Computed values

| Crystal | Case | Method | Remark | Quadrupole coupling eQVzz/h of ²⁵Mg [MHz] |
|---|---|---|---|---|
| MgO | Li-on-Mg substitution next to a N-on-O substitution (LiMg–NO), charge 0, spin 1, about C2v symmetry, nucleus: Mg with 5 O at 2.03 to 2.12 Å and 1 N at 2.19 Å, 2.19 Å from the atom with the most spin, mean of 4 alike | DD-PBE0 on HSE06 geometries | the sign means little, as η is near 1 | 2.27 |